First-principles data

When the reaction [C5H9O2]* + Mo(CO)6 → [C5H9O2]Mo(CO)5* + CO at a full inhibitor layer of pivalic acid (bound by tBuCOOH + OH* → C5H9O2* + H2O; 2.8 per nm²), less one molecule per cell, on OH-terminated amorphous SiO2 (4.1 OH nm⁻²) (1.45 nm² surface unit cell, gas-phase pressure of 10 Pa) is calculated with transition-state theory on ωB97M-V//r2SCAN+rVV10 (remark: not checked against measurements; an unconfirmed saddle; one patch of a glass that a learned potential made; the separated products may be too high; the slab has a lower form; with estimated vibrations), the log10 of the net rate per site in s⁻¹ at 150 °C, ignoring competing reactions is -7.6, the log10 of the net rate per site in s⁻¹ at 250 °C, ignoring competing reactions is -6.1 and the log10 of the net rate per site in s⁻¹ at 350 °C, ignoring competing reactions is -5.1.